Computed values

Q: What does r2SCAN+rVV10 give for an O atom (in a molecule with no bond to the surface; bonded to C; accepting 2 H bonds from O) of intact adsorbed butanal on α-cristobalite SiO2(101) with 4.9 single silanols per nm² (coverage 0.61 per nm²) (remark: at best metastable, as a reacted form is lower)?
A: The oxygen–carbon bond length is 1.22 angstrom, the d_min(H···A) for H-bonds accepted from O is 1.72 angstrom and the height relative to the topmost heavy atom of the surface before adsorption is 1.2 angstrom.